First-principles data

When C6H22Br4N2Sn (space group P-1) (at 3 GPa) is calculated with rVV10, the average electron effective mass is 1.07 m_e.
We ran HSE on Li2ZnGeSe4 (space group I-42m) and found that its average electron effective mass is 0.21 m_e.
When scandium cesium selenide (ScCsSe2) (space group R-3m) is calculated with SCAN+rVV10, the average electron effective mass is 0.54 m_e.
When C6H4BrNO (space group P2_1/c) (at 4 GPa) is calculated with rVV10, the average electron effective mass is 2.85 m_e.
When CHI3 (space group P6_3) (at 3 GPa) is calculated with r2SCAN+D3(BJ), the average electron effective mass is 1.50 m_e.
We ran HSE06+D3(BJ) on Si2H2Cl4 (space group P2_1/c) and found that its average electron effective mass is 1.66 m_e.
We ran rev-vdW-DF2 on β-lead(II) oxide (-0.8% uniaxial strain along [001]) and found that its average electron effective mass is 0.33 m_e.
When SrY2Te4 (space group P2/m) is calculated with TASK, the average electron effective mass is 0.43 m_e.
When CsNaPo (space group P4/nmm) is calculated with r²SCAN, the average electron effective mass is 0.20 m_e.
When SrMgS2O8 (space group R-3) is calculated with r2SCAN+rVV10, the average electron effective mass is 0.48 m_e.
We ran rVV10 on C5FeO5 (space group C2/c) (at 6 GPa) (remark: doubtful: two programs disagree under rVV10) and found that its average electron effective mass is 5.29 m_e.
We ran TASK on LiGeNO (space group Pmmn) and found that its average electron effective mass is 0.37 m_e.
We ran GGA-PBEsol on wolframite-type indium vanadate (+2.4% biaxial strain in the (001) plane) and found that its average electron effective mass is 1.75 m_e.
We ran HSE on Cs2TaOCl5 (space group I4mm) and found that its average electron effective mass is 1.78 m_e.
We ran HSE on NaTaO3 (space group Cmmm) and found that its average electron effective mass is 0.50 m_e.
When Rb2I3Br (space group C2/m) is calculated with TASK (remark: doubtful), the average electron effective mass is 1.76 m_e.
When double perovskite LiLa2NbO6 (+1% uniaxial strain along [001]) is calculated with r²SCAN, the average electron effective mass is 2.15 m_e.
When Ge4S3Te (space group C2/m) is calculated with r²SCAN (remark: doubtful: the gap is so narrow that the bands may be inverted), the average electron effective mass is 0.16 m_e.
When LuBiC3N6 (space group R3) is calculated with HLE16, the average electron effective mass is 1.24 m_e.
When PbTiAs2O8 (space group C2/m) is calculated with vdW-DF2, the average electron effective mass is 1.17 m_e.
When WOBr4 (tungsten oxytetrabromide) (space group I4) (-0.75% biaxial strain in the (001) plane) is calculated with rev-vdW-DF2, the average electron effective mass is 0.80 m_e.
We ran DFT-LDA on In2GaAlP4 (space group R3m) (+1.6% biaxial strain in the (0001) plane) and found that its average electron effective mass is 0.10 m_e.
We ran r²SCAN on cesium palladium mercury chloride (Cs2PdHg2Cl8) (space group C2/m) and found that its average electron effective mass is 2.23 m_e.
When CB4Cl6O (space group R3m) (at 0.5 GPa) is calculated with r2SCAN+D3(BJ), the average electron effective mass is 2.99 m_e.